Calculated properties

otherwise H-covered Si(110), cell's unreacted Si-H bonds (8, held in place) around the step BH3(g) → BH2* + H* (at two bonded surface atoms (bare Si and bare Si)), 1.3 nm² cell; PBEsol Born charges (remark: not checked against measurements; the product may have lower forms; rough, from few k-points); total IR intensity of their stretching modes after the reaction step (electric field normal to the surface): 53 km/mol